Calculated properties

Sn₃SSe₃Te₂ (P3m1, #156) was studied in TM, where its density of states within about 0.2 eV of the Fermi level equals 0.227 states/eV per atom. Within LDA+SOC, RhAl₂Cu₂ (P4/m, #83) (ε_biax = -1% in the (001) plane) is found to have a density of states within about 0.2 eV of the Fermi level of 0.415 states/eV per atom. V₄MoSi₃ (Cmmm, #65) (P = 2 GPa) was studied in DFT (r2SCAN), where its density of states within about 0.2 eV of the Fermi level equals 0.731 states/eV per atom. Within DFT-PBEsol, Cu₂HgSiSeTe₃ (Cm, #8) is found to have a density of states within about 0.2 eV of the Fermi level of 0.026 states/eV per atom. La₂Ir₃CuGa₄ (P-4m2, #115) (ε_biax = -1% in the (110) plane) was studied in DFT (r2SCAN), where its density of states within about 0.2 eV of the Fermi level equals 0.677 states/eV per atom and its mean in-plane stress, positive in tension equals -0.472 GPa. Within SG4, LuPt₂Al₂ (P4/nmm, #129) (ε = +2% along [110], all other strain components zero) is found to have a density of states within about 0.2 eV of the Fermi level of 0.467 states/eV per atom, an energy relative to the unstrained cell of 4.553 meV/atom and a uniaxial stress, positive in tension of 4.121 GPa. Sc₂YB₂N₅ (R3m, #160) (P = 1.5 GPa) was studied in DFT (r2SCAN), where its density of states within about 0.2 eV of the Fermi level equals 0.440 states/eV per atom. Within DFT-PBEsol, Ti₅Pb (Cmmm, #65) is found to have a density of states within about 0.2 eV of the Fermi level of 1.262 states/eV per atom. Within rMS-RPBEl, Fe₅Pb₂Ge (I4/mmm, #139) is found to have a density of states within about 0.2 eV of the Fermi level of 0.690 states/eV per atom, a spin polarisation near the Fermi level of -26.81 % and a largest spin moment on one atom of 2.751 μB. ZrAgSn (I4/mmm, #139) (using the ZrAgGe cell parameters) was studied in WC, where its density of states within about 0.2 eV of the Fermi level equals 0.289 states/eV per atom. Within hybrid DFT (HSE06), Fe₂Mn (P-3m1, #164) is found to have a density of states within about 0.2 eV of the Fermi level of 0.455 states/eV per atom, a spin polarisation near the Fermi level of -60.58 % and a largest spin moment on one atom of 3.576 μB. Within optB88-vdW, Y3Ir2AgIn3 (P-62m) (at 2 GPa) is found to have a density of states within about 0.2 eV of the Fermi level of 0.659 states/eV per atom. Within DFT (r2SCAN), ordered AmAs₀.₂₅P₀.₇₅ (Pm-3m, #221) is found to have a density of states within about 0.2 eV of the Fermi level of 1.460 states/eV per atom, a spin polarisation near the Fermi level of 98.11 % and a largest spin moment on one atom of 5.983 μB. Within DFT (r2SCAN), NbCo₄Al₃ (I4/mmm, #139) (ε_biax = +1% in the (001) plane) is found to have a density of states within about 0.2 eV of the Fermi level of 0.307 states/eV per atom, a spin polarisation near the Fermi level of 45.99 %, a largest spin moment on one atom of 0.766 μB, an energy relative to the unstrained cell of 2.411 meV/atom and a mean in-plane stress, positive in tension of 3.303 GPa. AuAg₂Sn₂ (Pmma, #51) was studied in WC, where its density of states within about 0.2 eV of the Fermi level equals 0.326 states/eV per atom. Within mBEEF, TiRu₃ (Imm2, #44) is found to have a density of states within about 0.2 eV of the Fermi level of 0.925 states/eV per atom and a mean Fermi velocity of 3.743 10⁵ m/s. FeTl₂ (I4₁/amd, #141) was studied in DFT (r2SCAN), where its density of states within about 0.2 eV of the Fermi level equals 0.579 states/eV per atom, its spin polarisation near the Fermi level equals -47.09 % and its largest spin moment on one atom equals 2.803 μB. Within hybrid DFT (HSE06), Y₂Cr₂C₃ (C2/m, #12) is found to have a density of states within about 0.2 eV of the Fermi level of 0.431 states/eV per atom. Within SOGGA, BaAg₂P₂ (I4/mmm, #139) is found to have a density of states within about 0.2 eV of the Fermi level of 0.322 states/eV per atom. Within HISS, TiTaCu5Pt (Pmm2) (-2.4% biaxial strain in the (001) plane) is found to have a density of states within about 0.2 eV of the Fermi level of 0.469 states/eV per atom. Within OFR2, Co₃Ga (Pm-3m, #221) (ε_biax = -2% in the (001) plane) is found to have a density of states within about 0.2 eV of the Fermi level of 0.981 states/eV per atom, a mean Fermi velocity of 2.148 10⁵ m/s, a spin polarisation near the Fermi level of -80.51 %, a largest spin moment on one atom of 1.452 μB, an energy relative to the unstrained cell of 4.182 meV/atom and a mean in-plane stress, positive in tension of -3.289 GPa. W₃Mo₄ (Fmm2, #42) was studied in BEEF-vdW, where its density of states within about 0.2 eV of the Fermi level equals 0.585 states/eV per atom. LiPd₂In (Fm-3m, #225) was studied in WC, where its density of states within about 0.2 eV of the Fermi level equals 0.425 states/eV per atom and its mean Fermi velocity equals 7.330 10⁵ m/s. Within SOGGA, Ba₃NiN₂O (P4/mmm, #123) is found to have a density of states within about 0.2 eV of the Fermi level of 0.356 states/eV per atom, a spin polarisation near the Fermi level of 11.08 % and a largest spin moment on one atom of 0.814 μB.